Calculated properties

Crystal  Symmetry  System  Method  Remark  Result
charge-compensated Al/Ce co-doped polar orthorhombic Hf0.5Zr0.5O2 (Pca2_1) with Al on 6.25% and Ce on 3.12% of cation sites and vacancies on 1.56% of O sites  -  stress-free, one quasi-random Zr15Hf14Al2CeO63 cell, uniform polarization reversal through the tetragonal structure  r2SCAN+rVV10  this method missed its lab check; the tetragonal structure is distorted; real films switch at far lower fields  ideal coercive field from the steepest point of the switching energy profile, forward 11.1 MV/cm; intrinsic coercive field for backward switching, from the steepest slope of the energy path 9.8 MV/cm
individual Co atom on free-standing graphene with a pore-6 defect (six atoms of one ring removed), its 6 edge atoms each decorated with a single F  -  -  r2SCAN+rVV10  this method missed its lab check; a lower state that displaces an atom of the sheet isn't counted  binding energy at the most stable site, relative to the free atom (positive = bound) 1.04 eV; E_f at the lowest-energy site (μ_Co = bulk Co) 3.85 eV; relative energy of the deepest site (zero: adatom on pristine sheet) -0.22 eV
rutile cell of 8 TiO2 formula units in which zirconium replaces 6 of the titanium atoms  -  one quasi-random cell, stress-free, space group Cm, the ideal rutile cell's axes a ≤ b, single domain at 0 K and fixed strain  DFT-LDA  the same calculation in r2SCAN+rVV10 missed its lab check; the cell is polar, so this may be a frozen ferroelectric's response; undoped rutile TiO2 comes out much too soft  lowest principal static k-value 39.2; intermediate principal static dielectric constant 43.0; largest principal static dielectric constant 56.8
bixbyite Sc2O3  -  hydrogen in an interstitial position paired with hydrogen in an interstitial position, in its lowest form at each charge  r²SCAN  not checked against measurements  lowest eigenvalue of the elastic dipole tensor in charge state 0 (positive for lattice expansion) 3.1 eV; intermediate principal elastic dipole component, charge 0 (sign convention: positive = expansive) 5.3 eV; maximum eigenvalue of the elastic dipole tensor Pij for q = 0 (positive = expansive) 6.2 eV
reaction InF(NH2)(g) + e⁻ → In(NH2)⁺(g) + F(g) + 2e⁻  -  -  r2SCAN-D4//ωB97X-D3(BJ)  not checked against measurements  thermochemical threshold Eth(0 K) 11.20 eV
β-Si3N4  -  nitrogen-site carbon, charge 0, spin 1/2, on the N site with 3 Si at a mean 1.73 Å, about C3h symmetry, nucleus: Si with 4 N at 1.73 Å, 4.32 Å from the atom with the most spin, mean of 6 alike  PBEsol on HSE06 geometries  the isotropic part lacks core polarization  ²⁹Si Fermi contact term -0.98 MHz; anisotropic ²⁹Si hyperfine constant b (A∥ = a + 2b) -0.28 MHz
Cu interstitial in hydrogenated amorphous silicon carbonitride (a-SiCN:H, 39 at.% H)  -  mean over cells' lowest sites  HSE06 on r2SCAN geometries  not checked against measurements; the glass is a bond-switching model; an electronic state is unsure; inside a band  (2+/+) level relative to the valence band maximum -0.32 eV
reaction of the SiGe model cluster GeH2(SiH3)-SiH3 with two molecules of HF in water that breaks the Ge–Si bond  -  3 further explicit waters, etchant at 1 mol/L, its parts already together, direct path with no adduct  PBE0-D3(BJ)/SMD//B3LYP-D4  this method missed its lab check; ωB97M-V's barriers for Ge and SiGe are far above those from measured etch rates  ΔG‡(25 °C, largest rise from reactants or any earlier minimum) 181.7 kJ mol⁻¹; log10(k_Eyring/s⁻¹) per bond at 25 °C with 1 mol/L pre-associated etchant -19.0
bixbyite In2O3  Ia-3  Cr on In's site, charge +1, spin 1, on the In site with 6 O at a mean 2.19 Å, about C2 symmetry, nucleus: In with 6 O at 2.11 to 2.26 Å, 3.83 Å from the atom with the most spin, mean of 2 alike  PBEsol on HSE06 geometries  -  quadrupolar coupling constant CQ of ¹¹⁵In -148 MHz; spin-up minus spin-down electron count in the atom's Voronoi cell 0.000 electrons
bare amorphous Al2O3 substrate  -  surface Al atom (bonded to 4 O, and to Cl of the adsorbate; 1.0 Å below the adsorbate-free surface's top heavy atom) beside intact adsorbed HfCl4, coverage 0.90 per nm²  r2SCAN ΔSCF on r2SCAN+rVV10 geometries  its lab check passed, but had no case like this; one small patch, and a learned potential made the glass; at best metastable, as a reacted form is lower  ΔBE(Al 2p3/2) vs. the substrate peak 0.56 eV; Al 2p3/2 BE shift from the substrate line (initial-state part only) 0.64 eV; Al 2p3/2 XPS shift due to final-state effects, measured from the substrate's own peak -0.08 eV
c-Si  -  substitutional nickel atom, in the growth that favours it most, with chemical potentials relative to the elements of -1.05 eV for Ni and 0 eV for Si  r2SCAN with HSE06 band edges  an unsure finite-size correction; not checked against measurements  formation energy E_f of the defect with charge -3 for a Fermi level at the top of the valence band 6.79 eV
underdense amorphous InGaZnO4 of density 4.75 g/cm³  -  Ga atom (bonded to 4 O; 2.30 Å from the defect) at an O vacancy (charge +2; the missing O was bonded to 1 In, 1 Ga and 1 Zn; nearest metals Zn at 1.7 Å, In at 2.3 Å, Ga at 2.3 Å, Ga at 3.3 Å and Zn at 3.5 Å)  r²SCAN  such values missed their lab check; a learned potential made the glass  ⁷¹Ga quadrupolar coupling constant C_Q 23.9 MHz; asymmetry ηQ of the quadrupole coupling tensor 0.34
4H-SiC  P63mc, #186  silicon-site copper, on the hexagonal site of Si, net spin 1 μB at charge -2 and 0 μB at charge -3  HSE  such values missed their lab check  energy released on relaxing charge state -2 from the equilibrium geometry of charge state -3 to its own 0.26 eV; Huang-Rhys parameter for charge state -2, from the relaxed geometry of charge state -3 3.1; effective phonon frequency ħΩ for charge state -2 in the -2/-3 configuration coordinate diagram 71 meV; energy released on relaxing charge state -3 from the equilibrium geometry of charge state -2 to its own 0.26 eV; Huang-Rhys parameter for charge state -3, from the relaxed geometry of charge state -2 3.1; effective phonon frequency ħΩ for charge state -3 in the -2/-3 configuration coordinate diagram 73 meV
silanol-terminated SiO2 (α-cristobalite, (101) face) with 4.9 single ≡Si–OH sites per nm²  -  O atom (in Cl3H2HfO3Zr; bonded to H, Hf and Zr) of the adsorbed product of the step Hf-O-H* + ZrCl4 → Hf-O-ZrCl3* + HCl (earlier: HfCl4 binds at O-H and loses Cl as HCl, then H2O replaces the grafted group's Cl with OH, releasing HCl (three times)), coverage 0.61 per nm²  PBEsol ΔSCF on r2SCAN+rVV10 geometries  not checked against measurements; the product may have lower forms  O 1s CLS relative to O coordinated to 2 H in an isolated H2O molecule -1.45 eV
isolated neutral Ba–Hf diatomic system  -  lowest electronic state found, the interaction energy over the bare nuclei's repulsion  scalar-relativistic r2SCAN  not checked against measurements  interatomic screening function at 0.9 Å separation 0.00742; interatomic screening function at 1 Å separation 0.00528
an isolated pair of neutral Ga and Sb atoms  -  lowest electronic state found, the interaction energy over the bare nuclei's repulsion  scalar-relativistic r2SCAN  not checked against measurements  interatomic screening function at 1.3 Å separation 0.00244; interatomic screening function at 1.4 Å separation 0.00168; interatomic screening function at 1.5 Å separation 0.00115; interatomic screening function at 1.6 Å separation 0.000758; interatomic screening function at 1.8 Å separation 0.000276; interatomic screening function at 2 Å separation 3.75e-05
clean Ru(0001) surface  -  reaction HfCl4 → HfCl3* + Cl* at a full inhibitor layer of 1,3-dimethylimidazol-2-ylidene (bound by IMe → C5H7N2* + ½ H2; 3.8 per nm²), 1.57 nm² cell  r2SCAN+rVV10  an unconfirmed saddle  reacting Hf–Cl bond distance at the saddle point 3.48 angstrom; reacting Hf–Ru bond distance at the saddle point 5.71 angstrom; reacting Cl–Ru bond distance at the saddle point 2.38 angstrom
H interstitial in amorphous In-Zn-O (In:Zn = 1:1)  -  162-atom sample no. 7, Fermi level at the conduction band minimum, against ½H2  HSE06 (relaxed in HSE06)  a learned potential made the glass; not checked against measurements  formation energy of the energetically most favourable site, charge +1 -1.41 eV; defect formation energy at the lowest-energy site (q = -1, only the hydride counted for q = -1) 0.84 eV
dissociative electron attachment to gas-phase Ag(PH3) giving Ag⁻ + PH3  -  -  B2GP-PLYP-D3(BJ)//ωB97X-D3(BJ)  not checked against measurements  thermochemical threshold Eth(0 K) -0.93 eV
Be5Sc  P6/mmm, #191  r2SCAN structure  GGA-PBEsol  -  areal ballistic conductance for transport normal to the (0001) plane 0.580 ×10¹⁵ S/m²; areal ballistic conductance for transport normal to the (10-10) plane 0.597 ×10¹⁵ S/m²; areal ballistic conductance for transport normal to the (11-20) plane 0.621 ×10¹⁵ S/m²; areal ballistic conductance for transport normal to the (10-11) plane 0.651 ×10¹⁵ S/m²
a-SiN:H with 20 at.% H (Si44N62H26 model)  -  one triplet O2 molecule, at one cell's lowest site, centred 2.55 Å from the nearest atom of the undisturbed glass, closest contact O to H 2.61 Å, at rest  r2SCAN+rVV10  the glass is a bond-switching model; the search can miss sites where the gas takes an electron or reacts  net Bader charge on the molecule -0.03 e; molecular spin population as a fraction of that of the isolated molecule 0.99; guest molecule bond length 1.226 angstrom; greatest distance moved by any atom of the glass 0.06 angstrom; energy cost of deforming the glass 0.00 eV
gaseous SbF3  -  name: antimony trifluoride  ωB97M-V without VV10//ωB97X-D3(BJ)  -  dipole moment μ 3.76 D
isolated neutral Br–Sr diatomic system  -  lowest electronic state found, relative to the separate atoms  scalar-relativistic LDA  not checked against measurements  interatomic potential energy U(r) at r = 2.2 Å -2.576 eV; interatomic potential energy U(r) at r = 2.4 Å -3.823 eV
amorphous indium gallium zinc oxide with an atomic ratio of In:Ga:Zn = 4:2:3  -  O atom (bonded to 3 In; 3.31 Å from the defect) at interstitial H (charge -1; as H on metal; nearest metals Zn at 1.7 Å, Zn at 1.8 Å, In at 2.4 Å, In at 3.2 Å and Ga at 3.2 Å)  r²SCAN  not checked against measurements; a learned potential made the glass; usually not the lowest form at this charge; includes a lasting rearrangement of the glass; without the cell's charged background, about 0.2 eV higher per unit of positive charge; with the core hole its sign may differ  ΔEB(O 1s, initial state) with respect to the pristine-film O average 0.01 eV; initial-state O 1s core-level shift (CLS) from the same atom's binding energy in the pristine structure 0.11 eV